diffusion of the interstitial C along the coincidence interface of Al3Sc(111) with Ta-terminated WC-type TaN(0001), periodic interface cell with 1:4 surface cells, 0° between the lattices, TaN strain -1.6% × -1.6%
functional: PBEsol
remark: the same calculation in r2SCAN missed its lab check; an idealized interface
migration barrier Em, [101̄] direction: 1.94 eV
migration barrier Em, [1̄21̄] direction: 1.94 eV
migration barrier along the easiest direction, referenced to bulk: 0.03 eV
migration barrier in the easiest direction minus the bulk's, plus the segregation energy: -0.69 eV

wurtzite beryllium monoxide [P6₃mc], diffusion of oxygen-site sulfur via oxygen vacancies, path: the lowest for long-range travel within one plane, charge +2
functional: PBEsol
remark: not checked against measurements
migration barrier: 2.39 eV

cyclo[CH(O)CH₂CH₂CHCHCH₂CH₂CH]* + O* → cyclo[CCH(O)CH₂CH₂CHCHCH₂CH₂]* + OH* on Ir(100)
functional: harmonic transition-state theory on rev-vdW-DF2
remark: this method missed its lab check on barriers
lg(kf/s⁻¹) at 200 °C, site-normalised, unit coverages: 6.1
lg(kf/s⁻¹) at 300 °C, site-normalised, unit coverages: 7.3
lg(kf/s⁻¹) at 400 °C, site-normalised, unit coverages: 8.2
log10 of the reverse reaction rate per site in s⁻¹ at unit coverages and 300 °C: -1.1

titanium(III) nitride (TiN) [Fm3̄m], close-packed step with a square microfacet (A-step) on the Ti termination of the (111) surface, 1 ML high, unreconstructed
functional: RPBE on rescaled PBEsol geometries
remark: not checked against measurements; a single point with large forces left, so relaxing it would change the energy; the unreconstructed terrace may be unstable against steps; not resolved from the numerical error
step interaction parameter A (E_int/L = A/w² for step length L and terrace width w): -386 meV Å